First-principles data

According to r2SCAN+rVV10, the reaction Si-CH3 + H2S → Si-SH + CH4 of one molecule with one Si-CH3 bond in organosilicate glass (SiCOH) with two methyl groups to three Si (modelled as Si27C18O45H54) (at one 1.84 Å bond picked for a low transition state, with the attacked Si bonded to 3 O and 1 C, and the leaving C to 3 H and 1 Si at angles of 109°, 112° and 112° to the bond, in the product) (remark: the glass is a bond-switching model) has an interatomic distance from the attacked Si center to the S of the reacting molecule of 2.13 Å. According to r2SCAN+rVV10, the reaction Si-CH3 + H2S → Si-SH + CH4 of one molecule with one Si-CH3 bond in hydrogenated amorphous silicon carbonitride (SiCN:H) with 39% H (modelled as Si36N22C28H54) (at one 1.86 Å bond picked as typical, with the attacked Si bonded to 2 N and 2 C, and the leaving C to 3 H and 1 Si at angles of 110°, 111° and 112° to the bond, in the product) (remark: the glass is a bond-switching model) has an interatomic distance from the attacked Si center to the S of the reacting molecule of 2.14 Å.